First-principles data

We ran PET-MAD-S 1.6 (machine-learned potential) on In₄Al₄NAs₇ (space group R3m, #160) and found that its polycrystalline shear modulus in the Voigt-Reuss-Hill approximation is 33.13 GPa, its Hill Young's modulus E_H is 85.39 GPa, its C11 is 115.6 GPa, its C12 is 45.79 GPa, its C13 is 36.58 GPa and its C33 is 137.8 GPa.

When lanthanum disilicide (space group I4₁/amd, #141) (at the lattice parameters of YSi₂) is calculated with PET-OMat-S (machine-learned potential) (remark: without LO-TO splitting), the top zone-centre optical mode is 425 cm-1.

When Zr2AgCu (space group P4/mmm) is calculated with PBEsol, the lowest zone-center optical phonon frequency (negative if imaginary) is 101.5 cm-1.

We ran PET-OMat-S (machine-learned potential) on zinc-blende beryllium monosulfide (under biaxial strain of +3% in the (001) plane) (remark: without LO-TO splitting) and found that its top zone-centre optical mode is 531 cm-1.